First-principles data

According to r2SCAN meta-GGA, the 193Ir nuclear gamma resonance (NGR) spectrum of CuIrTiSc in #216 has an Ir Mössbauer isomer shift with respect to iridium metal of 2.29 mm/s and a QS(Ir) of 0.00 mm/s.

At the r2SCAN meta-GGA level, Sn₄Ir in #68 shows a N(EF) including spin-orbit coupling of 0.35 per eV per atom.

At the HSE06 hybrid DFT level, TlNaIBr in #160 shows a theoretical minimum direct band gap of 3.86 eV, a theoretical fundamental gap including spin–orbit effects of 2.99 eV and a theoretical minimum direct band gap with spin-orbit coupling of 3.53 eV.

At the r2SCAN meta-GGA level, Mn2Pd4GaSn in R-3m shows a manganese site moment of 4.12 μ_B and a tin site moment of -0.04 μ_B.

At the r2SCAN+rVV10 level, CaLi₂GeBr₆ in #15 shows a ⟨q_Bader⟩(Li) of 0.90 e, a ⟨q_Bader⟩(Ca) of 1.56 e, a ⟨q_Bader⟩(Ge) of 1.03 e and a ⟨q_Bader⟩(Br) of -0.73 e.

According to r2SCAN meta-GGA, GaRh₆Ni in #12 has a density of states at the Fermi level of 0.90 per eV per atom.

At the r2SCAN+rVV10 level, VKS₃ in #11 shows a ħω_p of 0.34 eV, an RMS Fermi velocity of 1.68 ×10⁵ m/s, an interconnect figure of merit ρλ of 786 ×10⁻¹⁶ Ω m², a minimum plasma frequency of 0.12 eV, a largest principal value of ωp of 0.54 eV and a ρ0λ along the best axis of 347 ×10⁻¹⁶ Ω m².

According to r2SCAN+rVV10, C₂₀H₂₀N₆O₈Zn in #2 has a shear elastic modulus of 11.3 GPa, a Young's modulus of elasticity of 30.1 GPa, a Poisson's ratio ν of 0.33, a calculated density of 1.86 g/cm^3, a bulk modulus of elasticity of 20.1 GPa and a universal anisotropy of 9.7.

According to r2SCAN+rVV10, PdSeBr₂ in #2 has an EFG tensor eigenvalue Vzz for Se of 42.4 ×10²¹ V/m² and a η of the EFG at Se of 0.09.

At the r2SCAN+rVV10 level, Au₂RbP in #63 shows a hull distance of 0.0 meV per atom, a cohesive energy per atom of 3.41 eV/atom, a calculated density of 7.50 g/cm^3 and an E_form (SOC) of -0.402 eV/atom.

At the r2SCAN meta-GGA level, TiTa2W in Fm-3m shows a titanium 3d occupation number per atom of 2.9, a mean energy of the filled titanium 3d states measured from the Fermi level of -1.32 eV, a tantalum 5d occupation number per atom of 4.0, a mean energy of the filled tantalum 5d states measured from the Fermi level of -1.86 eV, a tungsten 5d occupation number per atom of 5.1 and a mean energy of the filled tungsten 5d states measured from the Fermi level of -1.95 eV.

At the r2SCAN+rVV10 level, CuAl₂Se₄O₁₂ in #14 shows a hull distance of 5 meV per atom, a cohesive energy per atom of 4.48 eV/atom and a calculated density of 4.19 g/cm^3.